Q: What does r2SCAN give for BiFeSe (space group #61)?
A: The Bi RMS displacement per axis at 298 K is 0.099 Å, the Fe RMS displacement per axis at 298 K is 0.099 Å and the Se RMS displacement per axis at 298 K is 0.097 Å.

Q: What does r2SCAN give for NdPd2Si2 (space group #139)?
A: The Nd RMS displacement per axis at 0 K is 0.034 Å, the Pd RMS displacement per axis at 0 K is 0.038 Å and the Si RMS displacement per axis at 0 K is 0.049 Å.

Q: What does r2SCAN give for Ca4MgSi2N6 (space group #70) (evaluated at temperature T = 300 K)?
A: The a-axis κph within one 100 nm crystallite is 4.8 W/mK, the b-axis lattice thermal conductivity of a single 100 nm grain is 2.5 W/mK and the c-axis κph within one 100 nm crystallite is 2.3 W/mK.

Q: What does r2SCAN give for Cu2AlBS4 (space group #82)?
A: The electron Fröhlich parameter αe is 0.328, the polaron binding energy E_pol (electron) is 19 meV, the conduction-band polaron mass is 0.50 mₑ, the Frohlich coupling strength for holes is 0.539, the binding energy of the hole polaron is 31 meV and the ⟨ħω_LO⟩ is 58 meV.

Q: What does HSE06+SOC give for ScNbNi2Sn2 (space group #160)?
A: The Seebeck coefficient Sa of the undoped material at 300 K is -169 uV/K, the Seebeck coefficient Sa of the undoped material at 600 K is -116 uV/K, the Seebeck coefficient Sa of the undoped material at 900 K is -94 uV/K, the Seebeck tensor component Scc at 300 K without doping is -1113 uV/K, the Seebeck tensor component Scc at 600 K without doping is -615 uV/K and the Seebeck tensor component Scc at 900 K without doping is -425 uV/K.

Q: What does HSE06+SOC give for electrons in Ge8Se7S (space group P-1)?
A: The highest power factor normalised by the relaxation time at 300 K is 27 ×10¹⁰ W/(m K² s), the highest power factor normalised by the relaxation time at 600 K is 50 ×10¹⁰ W/(m K² s) and the highest power factor normalised by the relaxation time at 900 K is 64 ×10¹⁰ W/(m K² s).

Q: What does r2SCAN give for RbLiS (space group #129) (remark: without LO-TO splitting)?
A: The top zone-centre optical mode is 393 cm-1.

Q: What does r2SCAN give for LiP5 (space group #33)?
A: The ⟨ħω_LO⟩ is 21 meV.

Task: estimate the r2SCAN result for sodium bis(oxalato)borate (NaBC4O8) (space group #63).
Answer: average on-site force constant of Na 33 N/m, average on-site force constant of B 549 N/m, average on-site force constant of C 913 N/m and average on-site force constant of O 485 N/m

Task: estimate the r2SCAN result for CuMg2GaS4 (space group I-42m).
Answer: average vibrational frequency of the copper atoms 103 cm-1, average vibrational frequency of the magnesium atoms 267 cm-1, average vibrational frequency of the gallium atoms 180 cm-1 and average vibrational frequency of the sulfur atoms 260 cm-1

Task: estimate the r2SCAN result for Pb3O4 (space group Pbam).
Answer: electron Fröhlich parameter αe 1.83, polaron binding energy E_pol (electron) 77 meV, conduction-band polaron mass 0.85 mₑ, Frohlich coupling strength for holes 1.76, binding energy of the hole polaron 75 meV and m* (hole polaron) 0.79 mₑ

Q: What does r²SCAN+U and HSE06 give for AgV(SO4)2 (space group R-3)?
A: The centre of the most intense infrared absorption band is 1015 cm-1, the highest infrared intensity among the vibrational modes is 5199 km/mol, the total intensity of the IR-active modes is 10040 km/mol and the max. polar LO freq. is 1267 cm-1.